Relaxed structures from a DFT study of the reaction WOCl4* → WOCl3* + Cl* on Si-terminated tetragonal WSi2(112) precovered with 6.4 Cl per nm²

They can include metastable forms and reference structures, such as a clean host or a free molecule. Learned potentials proposed many of the starting structures, and made any amorphous part.

A slab (Cl8Si60W24), relaxed in rev-vdW-DF2 with the first 48 atoms held:
92
Lattice="12.8777 0 0 -3.2607 9.6582 0 0 0 27.5" pbc="T T F"
Si 3.079 3.092 6
Si 9.518 3.092 6
Si -0.154 6.311 6
Si 6.285 6.311 6
Si 3.051 9.531 6
Si 9.49 9.531 6
Si 5.51 2.3 6.67
Si 11.949 2.3 6.67
Si 2.276 5.519 6.67
Si 8.715 5.519 6.67
Si -0.957 8.739 6.67
Si 5.482 8.739 6.67
W 1.479 1.485 7.322
W 7.918 1.485 7.322
W 4.685 4.705 7.322
W 11.124 4.705 7.322
W 1.451 7.924 7.322
W 7.89 7.924 7.322
Si 3.887 0.671 7.973
Si 10.326 0.671 7.973
Si 0.654 3.89 7.973
Si 7.093 3.89 7.973
Si 3.86 7.109 7.973
Si 10.299 7.109 7.973
Si 3.085 3.098 8.643
Si 9.524 3.098 8.643
Si -0.148 6.317 8.643
Si 6.29 6.317 8.643
Si 3.057 9.537 8.643
Si 9.496 9.537 8.643
W 5.493 2.283 9.294
W 11.932 2.283 9.294
W 2.26 5.503 9.294
W 8.699 5.503 9.294
W -0.973 8.722 9.294
W 5.465 8.722 9.294
Si 1.462 1.468 9.946
Si 7.901 1.468 9.946
Si 4.668 4.688 9.946
Si 11.107 4.688 9.946
Si 1.435 7.907 9.946
Si 7.874 7.907 9.946
Si 3.893 0.676 10.616
Si 10.332 0.676 10.616
Si 0.66 3.896 10.616
Si 7.099 3.896 10.616
Si 3.866 7.115 10.616
Si 10.304 7.115 10.616
W 3.071 3.085 11.246
W 6.273 6.309 11.249
W 9.508 3.099 11.282
W -0.152 6.308 11.28
W 3.053 9.528 11.263
W 9.496 9.531 11.251
Si 5.507 2.299 11.878
Si 11.932 2.311 11.873
Si -0.952 8.728 11.873
Si 5.475 8.744 11.878
Si 2.273 5.503 12.016
Si 8.709 5.505 12.018
Si 1.462 1.459 12.737
Si 11.117 4.726 12.737
Si 1.472 7.922 12.731
Si 7.905 1.462 12.798
Si 4.637 4.692 12.789
Si 7.874 7.883 12.751
W 3.892 0.697 13.135
W 10.348 0.683 13.129
W 0.667 3.86 13.174
W 7.075 3.895 13.171
W 3.921 7.173 13.177
W 10.346 7.181 13.18
Si 3.066 3.066 13.845
Si 6.296 6.286 13.828
Si -0.191 6.421 13.845
Si 9.442 9.514 13.816
Si 9.638 3.016 13.855
Si 3.001 9.519 13.856
Si 12.133 2.2 14.516
Si 5.476 2.387 14.501
Si 5.704 8.675 14.481
Si -1.007 8.95 14.486
Si 1.32 5.121 15.149
Si 8.319 4.555 15.15
Cl 3.128 6.342 15.458
Cl 9.535 6.362 15.459
Cl 11.959 2.012 16.59
Cl 5.263 2.248 16.58
Cl 5.647 8.658 16.574
Cl -1.04 8.887 16.574
Cl 8.208 4.027 17.133
Cl 0.794 5.002 17.133
